{"compound": "trigonal In2NiPt3La2", "space_group": "P3m1", "system": "(11-20) surface plane, thickness t = 9.1 Å", "method": "optB88-vdW", "work function [eV]": 3.4}
{"compound": "rhombohedral ordered Mg0.5Cd0.5Te", "space_group": "R3m", "system": "substitutional Ag impurity at the Mg site (site 1 of 2), 1 of 8 replaced", "method": "r2SCAN meta-GGA", "substitution energy [eV]": 2.7}
{"compound": "hexagonal Al6Ga2Fe", "space_group": "P-62m", "system": "(10-10) surface plane, thickness t = 18.2 Å", "method": "r2SCAN meta-GGA", "magnetic moment [μB per atom]": 0.1}
{"compound": "Cs3KAg2Sb2", "space_group": "Pm", "system": "neutral Sb vacancy (9-fold site), 32-atom cell", "method": "GGA-PBEsol", "remark": "doubtful: the moment doesn't fit the electron count, so bands are partly filled on this k-mesh", "net spin moment of the cell [μB]": 0.516, "largest spin moment on one atom [μB]": 0.033}
{"compound": "hexagonal Cu2Ca2AsSb", "space_group": "P-6m2", "method": "r2SCAN meta-GGA", "lattice constant a [Å]": 4.305, "lattice constant c [Å]": 8.093, "density [g/cm³]": 5.164, "mean distance to the nearest neighbour [Å]": 2.708, "shortest distance between two atoms [Å]": 2.485}
{"compound": "monoclinic Ag11NaSb4O16", "space_group": "P2", "method": "HSE06 hybrid DFT", "mean distance from Ag to its 2 nearest neighbours [Å]": 2.315, "mean distance from Na to its 2 nearest neighbours [Å]": 2.403}
{"compound": "ScNbGe", "space_group": "P4/nmm", "system": "(001) surface, 22.1 Å film", "method": "r2SCAN meta-GGA", "density of states within about 0.2 eV of the Fermi level [states/eV per atom]": 0.870}
{"compound": "orthorhombic PdScSi", "space_group": "Pnma", "system": "(001) surface plane, thickness t = 11.2 Å", "method": "r2SCAN+SOC", "density of states within about 0.2 eV of the Fermi level [states/eV per atom]": 0.680}
{"compound": "tetragonal GaIn2PSb2", "space_group": "I-4m2", "system": "(100) surface plane, thickness t = 6.6 Å", "method": "HISS", "electron affinity [eV]": 4.4}
{"compound": "MgMoF6", "space_group": "C2/m", "method": "r2SCAN+D3(BJ)", "lattice constant a [Å]": 5.008, "lattice constant b [Å]": 8.227, "lattice constant c [Å]": 5.009}
{"compound": "orthorhombic AlGa4In2Sb7", "space_group": "Imm2", "system": "substitutional Se impurity at the Sb site (next to 1 Ga and 3 In), 1 of 14 replaced", "method": "GGA-PBEsol", "remark": "doubtful: it includes the strain energy of another functional's geometry", "substitution energy [eV]": -0.4}
{"compound": "ordered MoSe0.5Te1.5", "system": "neutral Te vacancy (site 1 of 3) in a sheet, calculated in a cell of 36 atoms", "method": "r2SCAN meta-GGA", "remark": "doubtful", "work function [eV]": 4.6}
{"compound": "Al2Ti5C3 MAX phase", "system": "substitutional Pd impurity at the Al site, 1 of 8 replaced", "method": "optPBE-vdW", "remark": "doubtful: it includes the strain energy of another functional's geometry", "substitution energy [eV]": 0.4}
{"compound": "hexagonal Ni7Cr", "space_group": "P-6m2", "method": "HSE06 hybrid DFT", "remark": "doubtful: the cell isn't fully relaxed", "density of states within about 0.4 eV of the Fermi level [states/eV per atom]": 0.331, "spin polarisation near the Fermi level [%]": -21.45, "largest spin moment on one atom [μB]": 3.699}
{"compound": "rhombohedral HfTeHI", "space_group": "R3m", "method": "HSE06+D3", "volume [Å³ per atom]": 22}
{"compound": "monoclinic Y4SbBi3", "space_group": "P2/c", "method": "DFT-LDA", "remark": "doubtful", "density of states within about 0.4 eV of the Fermi level [states/eV per atom]": 0.152}